{"formula": "In₂NAs", "sg": "P-4m2", "case": "biaxially strained by -1.6% in the (001) plane", "xc": "DFT (LDA)", "volume [Å³ per atom]": 20.5}
{"formula": "wurtzite boron arsenide", "case": "(10-10) in-plane biaxial strain of +1%, no out-of-plane cell relaxation", "xc": "DFT (PBEsol)", "computed band gap [eV]": 0.91, "measured": "unstrained BAs (zincblende, F-43m): band gap 1.82 eV"}
{"formula": "GaB2N3", "sg": "P3m1", "xc": "DFT (PBEsol)", "remark": "without LO-TO splitting", "highest zone-center phonon frequency [cm⁻¹]": 1178}
{"formula": "Ba₄SrAu₂S₇O", "sg": "Cm", "xc": "hybrid DFT (HSE06)", "volume [Å³ per atom]": 26.5}